Simulation summary

clean (010)-oriented NiSi surface (Pnma convention, b shorter than a and c), surface Ni atom (bonded to 6 Si, and to Zn of the adsorbate; 1.4 Å below the adsorbate-free surface's top heavy atom) beside reacted ZnEt2 (split into C2H5Zn (on Ni and Si) and C2H5 (on Si)), coverage 0.44 × 10¹⁴ cm⁻² by r²SCAN on r²SCAN+rVV10 geometries (remark: the thin slab distorts; the surface is metastable, as it has a lower form; other products may be lower) -> ground-state q_Bader(Ni) -0.48 e, QTAIM charge of Ni in the presence of the core hole, including the hole's charge -0.09 e